{"formula": "near-interfacial V_O center in the Al2O3 (amorphous)/β-Ga2O3(-201) stack", "case": "site in the amorphous Al2O3 film, 0.7 Å off interface 2, bonds to 2 aluminum and 2 gallium", "xc": "TASK", "remark": "one site in one model; shallow levels aren't counted; a lower structure may be missing", "stable charge with the Fermi level at the VBM of β-Ga2O3 [e]": 2, "stable charge with the Fermi level at the CBM of β-Ga2O3 [e]": 0.00}